{"compound": "the gas-phase dissociative ionization e⁻ + SiF2(NH2) → SiF2 + NH2⁺ + 2 e⁻", "method": "ωB97M-V//ωB97X-D3(BJ)", "remark": "not checked against measurements", "thermochemical threshold at 0 K [eV]": 13.48}
{"compound": "gas-phase DI channel e⁻ + GaCl(PH3) → 2e⁻ + Ga(PH3)⁺ + Cl", "method": "ωB97M-V//ωB97X-D3(BJ)", "remark": "not checked against measurements", "thermochemical threshold at 0 K [eV]": 10.02}